Computed values

MACE-MPA-0 (machine-learned potential) run on Cd4Se3S in Amm2 finished: mixing energy relative to CdSe and CdS in the P42/mnm structure = 4.784 meV atom⁻¹